First-principles data

- Ir2AgCuAl2 (space group P4mm): r2SCAN density of states within about 0.4 eV of the Fermi energy 0.488 states/eV per atom
- ZrTiC (space group R3m): PBEsol density of states within about 0.4 eV of the Fermi energy 0.505 states/eV per atom
- BaRhSi (space group P2₁3), under biaxial strain of -3% in the (110) plane: r2SCAN density of states within about 0.4 eV of the Fermi energy 0.627 states/eV per atom, mean in-plane stress σ∥ (positive = tensile) -2.315 GPa
- TaTi₃V₆W₂ (space group R-3m), ordering with R-3m symmetry, 50% of pairs unlike: r2SCAN density of states within about 0.4 eV of the Fermi energy 1.520 states/eV per atom, E − E(R3m ordering) 0.209 meV atom⁻¹
- La₄GeAsSe₂ (space group Imma), ordering with Imma symmetry, 62% of pairs unlike: PBEsol density of states within about 0.4 eV of the Fermi energy 0.330 states/eV per atom, E − E(P2/m ordering) 2.458 meV atom⁻¹
- ErTi₃N₄ (space group P6₃/mmc): HSE06 density of states within about 0.4 eV of the Fermi energy 0.426 states/eV per atom, spin polarisation near the Fermi level -37.13 %, largest local spin magnetic moment μ_spin 2.533 μ_B
- ordered Ba₀.₅Ca₀.₅Pb₂ (space group Pnma), under biaxial strain of +4.5% in the (010) plane: r2SCAN density of states within about 0.4 eV of the Fermi energy 0.500 states/eV per atom, strain-induced change in total energy 21.72 meV atom⁻¹, mean in-plane stress σ∥ (positive = tensile) 1.906 GPa
- NbCoGe (space group Pnma): PBEsol density of states within about 0.4 eV of the Fermi energy 0.611 states/eV per atom
- In₃N₂Sb (space group P31m), under uniaxial strain of +2% in the [0001] direction, other dimensions fixed: HSE06 density of states within about 0.4 eV of the Fermi energy 0.163 states/eV per atom
- Cd2Sn4Se5Te (space group P3m1): v2-sregTM density of states within about 0.4 eV of the Fermi energy 0.083 states/eV per atom
- CoIn2 (space group Fddd), -0.75% uniaxial strain along [001]: r2SCAN+SOC (remark: doubtful: the average over energy may be far from the value at the Fermi level itself, and can even change the other way) density of states within about 0.4 eV of the Fermi energy 0.862 states/eV per atom
- LaCoIn₄ (space group Cmcm): WC density of states within about 0.4 eV of the Fermi energy 0.555 states/eV per atom
- ZrNbFe₂P₂ (space group Pmn2₁): mTASK (remark: doubtful: the average over energy may be far from the value at the Fermi level itself, and can even change the other way) density of states within about 0.4 eV of the Fermi energy 0.531 states/eV per atom
- W3ZrS7Te (space group P3m1), +0.8% biaxial strain in the (0001) plane: HSE06+D3(BJ) density of states within about 0.4 eV of the Fermi energy 0.112 states/eV per atom
- In₄Sn₄Bi₃Sb (space group P-43m), pressure: 0.5 GPa: r2SCAN (remark: doubtful) density of states within about 0.4 eV of the Fermi energy 0.313 states/eV per atom
- La₃Te₄ (space group I-43d), -2% [110] uniaxial strain: HSE06 density of states within about 0.4 eV of the Fermi energy 0.616 states/eV per atom
- MnAu₉Cu₂ (space group P4/mmm): OFR2 density of states within about 0.4 eV of the Fermi energy 0.349 states/eV per atom, spin polarisation near the Fermi level -21.02 %, largest local spin magnetic moment μ_spin 4.196 μ_B
- Ag₃BiSe₄ (space group Fmm2): SOGGA density of states within about 0.4 eV of the Fermi energy 0.584 states/eV per atom
- Zn2SbMn3O8 (space group R-3m): HSE06 (remark: not the ground state) density of states within about 0.4 eV of the Fermi energy 0.152 states/eV per atom, spin polarisation near the Fermi level 100 %, largest local spin magnetic moment μ_spin 4.123 μ_B
- Ta₂Au₉Ni (space group P4/mmm): r2SCAN density of states within about 0.4 eV of the Fermi energy 1.058 states/eV per atom, C11 162.9 GPa, C12 183.5 GPa, C13 172.8 GPa, C33 173.0 GPa, C44 10.35 GPa
- Mg₂Ni₁₀As₃P (space group C2), under biaxial strain of +1.5% in the (010) plane: r2SCAN density of states within about 0.4 eV of the Fermi energy 0.599 states/eV per atom, strain-induced change in total energy 3.794 meV atom⁻¹, mean in-plane stress σ∥ (positive = tensile) 3.207 GPa
- ScCu2Zn (space group P4/mmm), P4/mmm order with 67% unlike pairs: OFR2 density of states within about 0.4 eV of the Fermi energy 0.666 states/eV per atom
- MnPd₅As (space group P4/mmm), uud state: SCAN+rVV10 density of states within about 0.4 eV of the Fermi energy 0.361 states/eV per atom, spin polarisation near the Fermi level 8.14 %, largest local spin magnetic moment μ_spin 4.249 μ_B
- Ta₄CrFe₃ (space group I4/mmm), ordering with I4/mmm symmetry, 42% of pairs unlike: MS1 density of states within about 0.4 eV of the Fermi energy 0.584 states/eV per atom, spin polarisation near the Fermi level 46.30 %, largest local spin magnetic moment μ_spin 1.400 μ_B
- Mo₃AlC₂ MAX phase, in the Mo₃GaC₂ lattice: TPSS density of states within about 0.4 eV of the Fermi energy 0.713 states/eV per atom
- Ba4Zr3Te10 (space group I4/mmm): PBEsol density of states within about 0.4 eV of the Fermi energy 0.236 states/eV per atom
- InB₂As₃ (space group P6₃/m): rVV10 density of states within about 0.4 eV of the Fermi energy 0.165 states/eV per atom
- Ti₄RuFe₃ (space group I4/mmm), under biaxial strain of -2.25% in the (001) plane: PBEsol density of states within about 0.4 eV of the Fermi energy 0.472 states/eV per atom, strain-induced change in total energy 20.44 meV atom⁻¹, mean in-plane stress σ∥ (positive = tensile) -11.04 GPa
- VSe₂ (space group P-3m1), NSP calculation: vdW-DF-C09 density of states within about 0.4 eV of the Fermi energy 0.687 states/eV per atom
- TiRuSi (space group Pnma), (001)-plane biaxial strain: -4.5%, cell clamped out of plane: PBEsol density of states within about 0.4 eV of the Fermi energy 0.550 states/eV per atom, strain-induced change in total energy 85.21 meV atom⁻¹, mean in-plane stress σ∥ (positive = tensile) -23.97 GPa
- Nb₇Ni (space group R-3m): r2SCAN density of states within about 0.4 eV of the Fermi energy 0.944 states/eV per atom
- LaNbVSi2C (space group P4/mmm), at 5 GPa: r2SCAN density of states within about 0.4 eV of the Fermi energy 0.521 states/eV per atom